{"compound": "ordered Ba₀.₅Ca₀.₅ZnPb", "space_group": "P3̄m1, No. 164", "method": "HSEsol", "density of states within about 0.2 eV of the Fermi energy [states/eV per atom]": 0.151, "Hill shear modulus [GPa]": 30.09, "Hill-averaged Young's modulus [GPa]": 72.22, "elastic tensor component C11 [GPa]": 100.9, "elastic tensor component C12 [GPa]": 24.18, "elastic tensor component C13 [GPa]": 22.92}
{"compound": "NbCd₂Ag", "space_group": "P4/mmm, No. 123", "method": "WC", "density of states within about 0.2 eV of the Fermi energy [states/eV per atom]": 0.575, "average vF [10⁵ m/s]": 5.172}
{"compound": "NbPt", "space_group": "Amm2, No. 38", "system": "+1% uniaxial strain along [001]", "method": "r²SCAN", "density of states within about 0.2 eV of the Fermi energy [states/eV per atom]": 0.854}
{"compound": "Nb₂GaC", "space_group": "R3m, No. 160", "method": "PBEsol", "density of states within about 0.2 eV of the Fermi energy [states/eV per atom]": 0.387, "average vF [10⁵ m/s]": 4.787}